{"formula": "COOH(ads) → CO(ads) + OH(ads) on mixed-terminated (Si/Ti) Ti5Si3(0001)", "xc": "harmonic transition-state theory on optB88-vdW//rev-vdW-DF2", "remark": "the same calculation in rev-vdW-DF2 missed its lab check on barriers; the program warned about an electronic state", "decadic logarithm of the forward rate coefficient in s⁻¹ at 200 °C": 12.1, "decadic logarithm of the forward rate coefficient in s⁻¹ at 300 °C": 12.2, "decadic logarithm of the forward rate coefficient in s⁻¹ at 400 °C": 12.3, "log10 of the reverse rate constant in s⁻¹ at 300 °C, per site at unit coverages": -7.9}
{"formula": "the reaction RhCl(CO)2* → RhCl(CO)* + CO* on Rh(211) precovered with 7.5 NH per nm²", "case": "1.07 nm² cell", "xc": "harmonic transition-state theory on r2SCAN+rVV10//rev-vdW-DF2", "remark": "the same calculation in rev-vdW-DF2 missed its lab check on clean surfaces' barriers; the layer rearranges into a higher form than its reference, and a lower one may exist; an adsorbed state may be short-lived; the slab's lower magnetic state isn't used; may be too fast, as any rise to the separated fragments isn't counted", "decadic logarithm of the forward rate coefficient in s⁻¹ at 200 °C": 11.9, "decadic logarithm of the forward rate coefficient in s⁻¹ at 300 °C": 12.1, "decadic logarithm of the forward rate coefficient in s⁻¹ at 400 °C": 12.2}
{"formula": "reaction Ti(N(CH3)2)3(Cp)* → Ti(N(CH3)2)3* + (Cp)* on Si-terminated C54-TiSi2(111) precovered with 17.6 Ti per nm²", "case": "1.82 nm² surface supercell", "xc": "harmonic transition-state theory on rev-vdW-DF2", "remark": "this method missed its lab check on clean surfaces' barriers; the program warned about an electronic state; an adsorbed state may be short-lived; may be too fast, as any rise to the separated fragments isn't counted", "decadic logarithm of the forward rate coefficient in s⁻¹ at 200 °C": 12.2, "decadic logarithm of the forward rate coefficient in s⁻¹ at 300 °C": 12.3, "decadic logarithm of the forward rate coefficient in s⁻¹ at 400 °C": 12.4}
{"formula": "(CH3)3CNH2* → CH3C(CH2)(CH3)NH2* + H* on ethylbenzene-precovered Mo(110) (1.7 molecules/nm²)", "case": "1.75 nm² cell, PhEt: ethylbenzene", "xc": "harmonic transition-state theory on r2SCAN+rVV10//rev-vdW-DF2", "remark": "the same calculation in rev-vdW-DF2 missed its lab check on clean surfaces' barriers; the layer rearranges into a higher form than its reference, and a lower one may exist; the search may have missed a lower arrangement of the layer; may be too fast, as any rise to the separated fragments isn't counted", "decadic logarithm of the forward rate coefficient in s⁻¹ at 200 °C": 4.6, "decadic logarithm of the forward rate coefficient in s⁻¹ at 300 °C": 5.9, "decadic logarithm of the forward rate coefficient in s⁻¹ at 400 °C": 6.9}
{"formula": "reaction CoCp2* → Co(Cp)* + (Cp)* on Co/Si-terminated CoSi(100) precovered with 5.1 CH3 per nm²", "case": "1.56 nm² surface supercell", "xc": "harmonic transition-state theory on optB88-vdW//rev-vdW-DF2", "remark": "the same calculation in rev-vdW-DF2 missed its lab check on clean surfaces' barriers; a lower path may have been missed; DFT didn't follow the whole path; may be too fast, as any rise to the separated fragments isn't counted", "decadic logarithm of the forward rate coefficient in s⁻¹ at 200 °C": -6.8, "decadic logarithm of the forward rate coefficient in s⁻¹ at 300 °C": -3.2, "decadic logarithm of the forward rate coefficient in s⁻¹ at 400 °C": -0.7, "log₁₀ of the reaction probability per gas-surface collision at 300 °C, without blocking by the layer": -13.6}
{"formula": "AlCl2* → AlCl* + Cl* on η2-CuAl(001) (Al/Cu-terminated, axis convention b < c < a)", "xc": "harmonic transition-state theory on RPBE//rev-vdW-DF2", "decadic logarithm of the forward rate coefficient in s⁻¹ at 200 °C": 11.0, "decadic logarithm of the forward rate coefficient in s⁻¹ at 300 °C": 11.4, "decadic logarithm of the forward rate coefficient in s⁻¹ at 400 °C": 11.7, "log10 of the reverse rate constant in s⁻¹ at 300 °C, per site at unit coverages": 10.2}
{"formula": "the reaction PtO(Cp)* → Pt(Cp)* + O* on Pt(111)", "xc": "harmonic transition-state theory on rev-vdW-DF2", "remark": "this method missed its lab check on barriers; an adsorbate's ring lies on the surface, and has nearly left its metal", "decadic logarithm of the forward rate coefficient in s⁻¹ at 200 °C": 9.5, "decadic logarithm of the forward rate coefficient in s⁻¹ at 300 °C": 10.2, "decadic logarithm of the forward rate coefficient in s⁻¹ at 400 °C": 10.7}
{"formula": "the reaction Mo(NH3)(CO)6* → Mo(NH3)(CO)5* + CO* on Mo/N-terminated β-Mo2N(001)", "xc": "harmonic transition-state theory on optB88-vdW//rev-vdW-DF2", "remark": "the same calculation in rev-vdW-DF2 missed its lab check on barriers; the path may rise further; only an estimate, as no saddle converged", "decadic logarithm of the forward rate coefficient in s⁻¹ at 200 °C": 12.2, "decadic logarithm of the forward rate coefficient in s⁻¹ at 300 °C": 12.2, "decadic logarithm of the forward rate coefficient in s⁻¹ at 400 °C": 12.2, "log10 of the reverse rate constant in s⁻¹ at 300 °C, per site at unit coverages": -11.6}
{"formula": "reaction PtCl2(CO)2* + H* → PtCl(CO)2* + HCl* on Si-terminated PtSi(011) (axes b < a < c) precovered with 2.5 H per nm²", "case": "1.58 nm² surface supercell", "xc": "harmonic transition-state theory on optB88-vdW//rev-vdW-DF2", "remark": "the same calculation in rev-vdW-DF2 missed its lab check on clean surfaces' barriers; a pose with a barely broken bond is lower; an adsorbed state may be short-lived; it may split as it lands; the barrier may be too high, as the path starts above the reactants' lowest state; may be too fast, as any rise to the separated fragments isn't counted", "log10 k_fwd (s⁻¹ per site, unit coverages) at 200 °C": 2.3, "log10 k_fwd (s⁻¹ per site, unit coverages) at 300 °C": 4.2, "log10 k_fwd (s⁻¹ per site, unit coverages) at 400 °C": 5.5}
{"formula": "HCHO(ads) → CH2(ads) + O(ads) on MeCp-covered Ru(0001) (1.9 MeCp/nm²)", "case": "1.59 nm² surface supercell", "xc": "harmonic transition-state theory on RPBE//rev-vdW-DF2", "decadic logarithm of the forward rate coefficient in s⁻¹ at 200 °C": 4.3, "decadic logarithm of the forward rate coefficient in s⁻¹ at 300 °C": 5.8, "decadic logarithm of the forward rate coefficient in s⁻¹ at 400 °C": 6.9, "log10 of the reverse rate constant in s⁻¹ at 300 °C, per site at unit coverages": -2.1}
{"formula": "surface reaction SiH3Cl* → SiH3* + Cl* on NiSi (111), Ni/Si-terminated, carrying 6.9 Cl per nm² beforehand", "case": "1.16 nm² surface supercell", "xc": "harmonic transition-state theory on optB88-vdW//rev-vdW-DF2", "remark": "the same calculation in rev-vdW-DF2 missed its lab check on clean surfaces' barriers; the surface itself rearranges; the layer rearranges into a higher form than its reference, and a lower one may exist; DFT didn't follow the whole path", "decadic logarithm of the forward rate coefficient in s⁻¹ at 200 °C": -8.6, "decadic logarithm of the forward rate coefficient in s⁻¹ at 300 °C": -5.4, "decadic logarithm of the forward rate coefficient in s⁻¹ at 400 °C": -3.1, "log₁₀ of the reaction probability per gas-surface collision at 300 °C, without blocking by the layer": -17.1}
{"formula": "Ni(tmeda)Cl2* + AlH(CH3)2* → Ni(tmeda)Cl* + AlH(CH3)2Cl* on Al-terminated NiAl(100)", "case": "tmeda: tetramethylethylenediamine", "xc": "harmonic transition-state theory on RPBE//rev-vdW-DF2", "remark": "the barrier may be far too high, as the path may not begin at the reactant's lowest pose; only an estimate, as no saddle converged", "log10 k_fwd (s⁻¹ per site, unit coverages) at 200 °C": 7.2, "log10 k_fwd (s⁻¹ per site, unit coverages) at 300 °C": 8.1, "log10 k_fwd (s⁻¹ per site, unit coverages) at 400 °C": 8.7}